Simulation summary

## Bi2SnPd6 (Cm), antimony incorporated on the tin sublattice (SbSn), 1/4 substitution
r²SCAN results
remark: doubtful
energy of substitution: 0.40 eV

## Rh5Sc2B2Si (P4/mbm), antimony incorporated on the silicon sublattice (SbSi), 1/4 substitution
PET-MAD-S 1.6 (machine-learned potential) results
energy of substitution: 0.97 eV

## Ga5Sr6N (R-3c), indium incorporated on the gallium sublattice (InGa) (3-fold site), 1/10 substitution
PET-OMat-S (machine-learned potential) results
energy of substitution: 0.01 eV

## InAl4P3Sb2 (Cm), As substituting for P (site 3 of 3), 1 in 9
MACE-MPA-0 (machine-learned potential) results
energy of substitution: 0.20 eV

## ordered In0.25Al0.75As0.25Sb0.75 (P1), sulfur incorporated on the arsenic sublattice (SAs), 1/4 substitution
PET-OMAD-S (machine-learned potential) results
energy of substitution: -0.32 eV

## Pd2Ge (P31m), bismuth incorporated on the palladium sublattice (BiPd) (11-fold site), 1/18 substitution
TM results
remark: doubtful: it includes the strain energy of another functional's geometry
energy of substitution: 1.97 eV

## ZrYAs (P4/nmm), bismuth incorporated on the arsenic sublattice (BiAs), 1/8 substitution
LDA results
remark: doubtful: it includes the strain energy of another functional's geometry
energy of substitution: 1.48 eV

## Cu3AsS4 (I-42m), gallium incorporated on the copper sublattice (GaCu) (site 1 of 2), 1/12 substitution
PET-MAD-S 1.6 (machine-learned potential) results
energy of substitution: -0.34 eV